Within DFT-LDA, a two-dimensional (2D) nanosheet of GaGeTe [R-3m, no. 166] (2 layers) is found to have a CBM depth below vacuum of 4.1 eV.
Tin-site indium (InSn) in SrSnS₃ [Pnma, no. 62] (1 in 8) was studied in DFT (PBEsol), where its theoretical maximum bandgap in the neighbourhood of the Fermi energy equals 0.504 eV and its theoretical electronic gap between occupied and empty levels equals 0.000 eV.
Within DFT (PBEsol), the (010) surface plane of IrPtGeSi [P2₁/m, no. 11] (5.4 Å film) is found to have an average nearest-neighbor distance ⟨dNN⟩ of 2.376 Å, a distance between the top and bottom atomic planes of the slab of 3.690 Å and a minimum distance between any two atoms of 2.330 Å.
Within MACE-MPA-0 (machine-learned potential), YNiC₂ [Amm2, no. 38] is found to have a formation energy of -0.4 eV per atom.
Within DFT (PBEsol), CoAl [C2/m, no. 12] is found to have a formation energy of -0.4 eV per atom. When CoAl (ξ) is measured, the formation enthalpy is -110 kJ/mol.
Within DFT (PBEsol), Na4Li2ZnGa2 [Cm] (remark: doubtful: the cell and its end members may not have kept one structure) is found to have a Na₆ZnGa₂–Li₆ZnGa₂ mixing energy (C2/m endmembers as reference) of 38.30 meV/atom.
Within r²SCAN+SOC, the (10-10) surface plane of Hf₂ZrC₃ [P-3m1, no. 164] (5.7 Å film) is found to have a WF of 4.1 eV.
A neutral Br vacancy (4-fold site) in KSn2Br5 [I4/mcm] (32-atom cell) was studied in DFT (PBE), where its average outward displacement of the defect's nearest neighbors equals 0.177 Å and its maximum atomic displacement in the host lattice equals 0.749 Å.
Within GLLB-SC, a two-dimensional (2D) nanosheet of BiSb₃Se₂Te₄ [Cm, no. 8] (1 layer) (remark: doubtful) is found to have a directionally averaged hole effective mass (harmonic mean) of 0.253 mₑ.
Within mBJ, a neutral Ge vacancy (next to 4 Si) in Ge2Si [Pmn21] (24-atom cell) is found to have a theoretical electronic gap between occupied and empty levels of 0.000 eV.
Within DFT (PBEsol), the (100) surface plane of YPd₂Sb₂ [P4/nmm, no. 129] (6.7 Å film) is found to have a density of states within about 0.2 eV of the Fermi energy of 0.395 states/eV per atom.
Within r2SCAN meta-GGA, tin-site bismuth (BiSn) in a sheet of SnSe₂ (14.3% Bi) is found to have a total magnetization of the cell of 1 μB and a largest atomic spin magnetic moment of 0.086 μB.
The (110) surface plane of chalcopyrite In₀.₅Ga₀.₅P (4.0 Å film) was studied in DFT (PBEsol), where its average nearest-neighbor distance ⟨dNN⟩ equals 2.344 Å, its distance between the top and bottom atomic planes of the slab equals 2.684 Å and its minimum distance between any two atoms equals 2.287 Å.
A neutral missing indium atom (VIn) in ordered In₀.₅Ga₀.₅Te [R-3m, no. 166] (28-atom cell) was studied in MS2 (remark: doubtful), where its density of states within about 0.4 eV of the Fermi energy equals 0.320 states/eV per atom.
FeNi₂ [I4/mmm, no. 139] was studied in EAM (force field), where its mean atomic volume equals 10 A^3/atom.
Within optB88-vdW, the (010) surface plane of W₅Mo [Cmmm, no. 65] (8.9 Å film) is found to have a density of states within about 0.2 eV of the Fermi energy of 0.743 states/eV per atom.